GGA-PBEsol gives Cd3Mg3S5Te (space group P3m1) a formation energy of -0.94 eV/atom.
GGA-PBE predicts that BeGeAs2 (space group R3m) has a formation energy of -0.12 eV/atom.
GGA-PBEsol gives macedonite (PbTiO3) (-0.8% axial strain in the [110] direction) a hole mass (harmonic mean over directions) of 0.470 m_e, an energy relative to the unstrained cell of 0.274 meV/atom and a uniaxial stress, positive in tension of -1.181 GPa.
SCAN gives an atomically thin sheet of SnCdSSe (remark: doubtful) an electron affinity of 3.51 eV.